Computed values

1. BaSiP2O8 in C2/m, (11-2) surface plane: DFT-r2SCAN ionization energy 7.50 eV